Calculated properties

| Crystal | System | Method | Remark | Result |
|---|---|---|---|---|
| the aqueous cleavage of the Si-O bond of Si(C(CH3)3)(CH3)2-OSiH3 (a cluster model of a silylated oxide or low-k film) by F⁻ | 3 further explicit waters, etchant at 1 mol/L, associative path | PBE0-D3(BJ)/SMD//B3LYP-D4 | this method missed its lab check | effective activation Gibbs energy at 25 °C (maximum rise above the lowest preceding minimum, reactants included) 116.1 kJ mol⁻¹; log10 of the Eyring rate constant per bond (s⁻¹) at 25 °C and 1 M etchant -7.6 |
| Si-O bond-breaking step in the etching of borosilicate glass by aqueous H3PO4 + H3O⁺ (cluster model Si(OH)3-OB(OH)2) | extra explicit H2O: 3, etchant: 1 mol/L, preassociated, mechanism: associative | LC-ωPBE-D3(BJ)/SMD//B3LYP-D4 | this method missed its lab check | effective activation Gibbs energy at 25 °C (maximum rise above the lowest preceding minimum, reactants included) 65.5 kJ mol⁻¹; log10 of the Eyring rate constant per bond (s⁻¹) at 25 °C and 1 M preassociated etchant 1.3 |
| the aqueous cleavage of the Si-O bond of SiF3-OSi(OH)3 (a cluster model of SiO2) by HF | 2 further explicit waters, etchant at 1 mol/L, an alternative to the lowest path found, associative path | DLPNO-CCSD(T)/CBS//B3LYP-D4 plus ωB97M-V/SMD solvation | this method missed its lab check | effective activation Gibbs energy at 25 °C (maximum rise above the lowest preceding minimum, reactants included) 53.5 kJ mol⁻¹ |
| aqueous cleavage of the Si-O bond of Si(OH)-O at a bridgehead of the cage Si(OSiH2O)3SiH (a cluster model of SiO2) by water (helped by H3PO4) | 3 extra explicit H2O, [etchant] = 1 M, associative pathway | ωB97M-V/SMD//B3LYP-D4 | this method missed its lab check | effective activation Gibbs energy at 25 °C (maximum rise above the lowest preceding minimum, reactants included) 88.2 kJ mol⁻¹; log10 of the Eyring rate constant per bond (s⁻¹) at 25 °C and 1 M etchant -2.7; common logarithm of the per-bond second-order rate constant k_2 in L mol⁻¹ s⁻¹ (Eyring theory, 25 °C, infinite dilution) -2.7 |